| Crystal | Symmetry | System | Theory | Remark | Result |
|---|---|---|---|---|---|
| ordered W0.25Mo1.75N3 | #8 | compare: mixture | LDA against the same mixture | - | energy in LDA above the mixture of its competing phases -41 meV per atom |
| Ag2O2Pt | #164 | - | r2SCAN | the magnetic order is undecided | net magnetic moment 0.00 μB/atom |
| Sr9Ti8GeO27 | R-3 | - | r2SCAN | - | density 5.23 g/cm³; energy above competing phases 2 meV/atom; cohesive energy 6.33 eV/atom |
| NbS2Br2 | P-1 | - | HSE06 | - | computed band gap 2.43 eV |